First-principles data

RuCo₆Zn in P4/mmm
functional: DFT (r2SCAN)
magnetic moment: 1.49 μB/atom

K₂AgNiBr₆ (101̄0) surface in R3̄, film thickness 4.2 Å
functional: DFT-PBEsol
magnetic moment: 0.30 μB/atom

IrCo₄Pt (101̄0) surface in P3̄m1, film thickness 9.0 Å
functional: hybrid DFT (HSE06)
magnetic moment: 1.54 μB/atom

MnFe₂Pt (1 0 0) surface in I4/mmm, film thickness 3.6 Å
functional: DFT (r2SCAN)
remark: not the ground state
magnetic moment: 2.75 μB/atom